We ran PET-OMat-S (machine-learned potential) on TiV2NbO8 (Pm) (remark: doubtful: it relaxed to a cell whose proportions differ from the given one's by over 8%; without LO-TO splitting) and found that its highest-frequency Γ mode without LO–TO splitting is 853 cm-1.
We ran PET-MAD-S 1.6 (machine-learned potential) on Ti3V3Al2C4 (P-3m1) (remark: without LO-TO splitting) and found that its highest-frequency Γ mode without LO–TO splitting is 641 cm-1.
We ran PET-OMAD-S (machine-learned potential) on SnSi2C3 (P3m1) ((0001)-plane biaxial strain: -1%) (remark: without LO-TO splitting) and found that its highest-frequency Γ mode without LO–TO splitting is 909 cm-1.
When NbN (Fm-3m) is calculated with PBE (remark: without LO-TO splitting), the highest-frequency Γ mode without LO–TO splitting is 357 cm-1.
When fluorite-type PtAl2 is calculated with PET-OMAD-S (machine-learned potential) (remark: without LO-TO splitting), the highest-frequency Γ mode without LO–TO splitting is 295 cm-1.
When Ta2NbN3 (P-6) is calculated with SevenNet-l3i5 (machine-learned potential) (remark: without LO-TO splitting), the highest-frequency Γ mode without LO–TO splitting is 667 cm-1.
When NaNbS2 (P6_3/mmc) ((10-10)-plane biaxial strain: -1.5%) is calculated with PBE (remark: without LO-TO splitting), the highest-frequency Γ mode without LO–TO splitting is 413 cm-1.
When Li5HfNAs2 (P4/mmm) is calculated with PBEsol (remark: without LO-TO splitting), the highest-frequency Γ mode without LO–TO splitting is 614 cm-1.
When Hg2PF (R3m) is calculated with SevenNet-l3i5 (machine-learned potential) (remark: without LO-TO splitting), the highest-frequency Γ mode without LO–TO splitting is 282 cm-1.
We ran PBE+D3(BJ) on HfTe2 (P-3m1) (remark: without LO-TO splitting) and found that its highest-frequency Γ mode without LO–TO splitting is 185 cm-1.
We ran MACE-MPA-0 (machine-learned potential) on inverse perovskite La3InN ((001)-plane biaxial strain: -3%) (remark: without LO-TO splitting) and found that its highest-frequency Γ mode without LO–TO splitting is 229 cm-1.
When Sr2BiNbSe6 (P4/mmm) is calculated with MACE-MPA-0 (machine-learned potential) (remark: without LO-TO splitting), the highest-frequency Γ mode without LO–TO splitting is 214 cm-1.
When W3MoO12 (P4/mmm) is calculated with LDA (remark: without LO-TO splitting), the highest-frequency Γ mode without LO–TO splitting is 1042 cm-1.
When TaNbSe5 (Pm) is calculated with MACE-MPA-0 (machine-learned potential) (remark: without LO-TO splitting), the highest-frequency Γ mode without LO–TO splitting is 208 cm-1.
When ordered In0.75Ga0.25Te (P3m1) is calculated with PBE+D3(BJ) (remark: without LO-TO splitting), the highest-frequency Γ mode without LO–TO splitting is 237 cm-1.
When FeNiO2 (P4/mmm) is calculated with PBEsol (remark: without LO-TO splitting), the highest-frequency Γ mode without LO–TO splitting is 426 cm-1.
We ran PBEsol on Ba2ZrSnO6 (Fm-3m) (on the lattice of Ba2TiSnO6) (remark: without LO-TO splitting) and found that its highest-frequency Γ mode without LO–TO splitting is 870 cm-1.
When ordered Mg0.5Zn0.5O (Cmmm) ((001)-plane biaxial strain: -1.6%) is calculated with PBE (remark: without LO-TO splitting), the highest-frequency Γ mode without LO–TO splitting is 582 cm-1.
We ran PBE on CoHfO3 (R-3) (remark: without LO-TO splitting) and found that its highest-frequency Γ mode without LO–TO splitting is 632 cm-1.
We ran PBEsol on HfSiC2 (P6_3mc) ((0001)-plane biaxial strain: -1.6%) (remark: without LO-TO splitting) and found that its highest-frequency Γ mode without LO–TO splitting is 840 cm-1.
We ran Stillinger-Weber (force field) on Cd5HgS3Te3 (P3m1) (remark: without LO-TO splitting) and found that its highest-frequency Γ mode without LO–TO splitting is 347 cm-1.
We ran LDA on ZrCoBi (F-43m) (+1.5% uniaxial deformation along [110]) (remark: without LO-TO splitting) and found that its highest-frequency Γ mode without LO–TO splitting is 230 cm-1.
We ran PET-MAD-S 1.6 (machine-learned potential) on a sheet of CdCl2 (remark: without LO-TO splitting) and found that its highest-frequency Γ mode without LO–TO splitting is 228 cm-1.
When Al3P2As (Imm2) is calculated with LDA (remark: without LO-TO splitting), the highest-frequency Γ mode without LO–TO splitting is 440 cm-1.